| Compound | Symmetry | System | Functional | Remark | Formation energy [eV] |
|---|---|---|---|---|---|
| BaInO3 | Pm-3m | neutral antisite Ba on the In sublattice, 35-atom cell, from the pure elements | MACE-MPA-0 (machine-learned potential) | - | 1.29 |
| Li3IrO4 | P-1 | neutral O vacancy (next to 2 Ir and 4 Li), 32-atom cell, from the pure elements | SevenNet-0 (machine-learned potential) | - | 2.54 |
| Ag2SbAlS4 | P1 | neutral S vacancy (site 4 of 4), 32-atom cell, from the pure elements | PBEsol | - | 1.46 |
| Ta2Nb2Mn | I4/mmm | neutral Ta vacancy, 25-atom cell, from the pure elements | HSE06 | doubtful: it includes the strain energy of another functional's geometry | 4.77 |
| Pd4Te5S3 | P3m1 | neutral antisite Te on the S sublattice (site 3 of 3), 36-atom cell, from the pure elements | SCAN+rVV10 | doubtful: it includes the strain energy of another functional's geometry | -0.59 |
| NaAlP2S6 | Fdd2 | neutral S vacancy (site 1 of 3), 40-atom cell, from the pure elements | HSE06 | doubtful: it includes the strain energy of another functional's geometry | 1.06 |
| Ca2Pt3Zn | R-3m | neutral Zn vacancy, 24-atom cell, from the pure elements | MACE-MPA-0 (machine-learned potential) | - | 1.54 |
| TbCuSi | P6_3/mmc | neutral Tb vacancy, 24-atom cell, from the pure elements | PBEsol | - | 4.17 |
| La2Au3Zn6 | P31m | neutral Au vacancy, 33-atom cell, from the pure elements | PET-OMAD-S (machine-learned potential) | doubtful: it relaxed to a cell whose proportions differ from the given one's by over 8% | 1.20 |
| CoPt4 | I4/mmm | neutral Pt vacancy (next to 12 Pt), 25-atom cell, Co-rich | r2SCAN | - | 0.68 |
| La4PdNi | P4/mcc | neutral La interstitial, 24-atom cell, from the pure elements | PET-OMat-S (machine-learned potential) | - | 1.25 |
| YFeGe2 | R-3m | neutral Y vacancy, 32-atom cell, from the pure elements | N12 | not the ground state; doubtful: it includes the strain energy of another functional's geometry | 4.25 |
| In5GaP4As2 | P-4m2 | neutral As vacancy, 24-atom cell, from the pure elements | optB88-vdW | doubtful: it includes the strain energy of another functional's geometry | 1.76 |
| RbCdInCl6 | P312 | neutral Cl vacancy, 27-atom cell, from the pure elements | r2SCAN | - | 3.20 |
| YPt5As | P4/mmm | neutral Pt vacancy (10-fold site), 28-atom cell, from the pure elements | HSE06 | doubtful: it includes the strain energy of another functional's geometry | 1.53 |
| WMo4N5 | P-6m2 | neutral N vacancy (site 2 of 3), 40-atom cell, from the pure elements | PET-MAD-S 1.6 (machine-learned potential) | - | 1.01 |
| Mg2Pb3S4Se | C2/m | neutral Pb vacancy (next to 3 S and 3 Se), 30-atom cell, from the pure elements | PBEsol+D3(BJ) | doubtful: it includes the strain energy of another functional's geometry | 2.39 |
| Pb2CdSe3 | P-3m1 | neutral Cd interstitial, 24-atom cell, from the pure elements | r2SCAN | - | 2.21 |
| Sc5CN4 | I4/m | neutral N vacancy, 30-atom cell, from the pure elements | PET-MAD-S 1.6 (machine-learned potential) | - | 2.48 |
| In4Ga3Te6Se | P-1 | neutral Se interstitial, 28-atom cell, from the pure elements | LDA | doubtful: it includes the strain energy of another functional's geometry | 0.93 |
| Fe13Co3 | P4/mmm | neutral Co vacancy (site 1 of 3), 32-atom cell, Co-rich | PBEsol | - | 2.38 |
| NbCo7 | Fm-3m | neutral Co vacancy (next to 12 Co), 32-atom cell, Nb-rich | MACE-MPA-0 (machine-learned potential) | - | 2.43 |
| W3MoS4Se2Te2 | P3m1 | neutral S vacancy (site 4 of 4), 36-atom cell, from the pure elements | PET-OMat-S (machine-learned potential) | doubtful: it includes the strain energy of another functional's geometry | 3.32 |
| InAl2B2As5 | P1 | neutral B vacancy (site 2 of 2), 30-atom cell, from the pure elements | r2SCAN+D4 | - | 0.83 |